DFT results

| Compound | Symmetry | Case | Functional | Remark | Near-Fermi-level density of states (DOS, window half-width ≈ 0.2 eV) [states/eV per atom] |
|---|---|---|---|---|---|
| Ga2Au5Ge2 | C2/m | - | BEEF-vdW | - | 0.380 |
| AuZr8 | I4/mmm | (100) surface plane, 9.5 Å thin film | r2SCAN+SOC | - | 1.221 |
| Pt2MgSrSi2 | P-3m1 | (10-10) surface plane, 11.0 Å thin film | DFT-PBEsol | doubtful | 0.499 |
| Ag5La4Ca | P4/mmm | (110) surface plane, 5.2 Å thin film | HISS | doubtful | 0.954 |
| Nb5Ta2 | R-3m | (10-11) surface plane, 7.9 Å thin film | DFT-PBEsol | - | 1.279 |
| Ca5Ag | P4/mmm | (110) surface, 5.3 Å film | DFT (LDA) | - | 0.701 |
| Zn5Cu4Ba2 | C2/m | (001) surface plane, 18.7 Å thin film | DFT (r2SCAN) | - | 0.475 |
| MoPt2SiGe2 | Pmc21 | (110) surface, 9.9 Å film | DFT-PBEsol | - | 0.435 |
| MoTa8 | I4/mmm | - | r2SCAN+rVV10+SOC | - | 1.179 |
| Pd8Au | I4/mmm | - | WC | - | 2.032 |
| RhMo2V3 | P4/mmm | (101) surface plane, 8.6 Å thin film | hybrid DFT (HSE06) | - | 0.612 |
| V5Al2 | C2/m | - | DFT-PBEsol | - | 1.191 |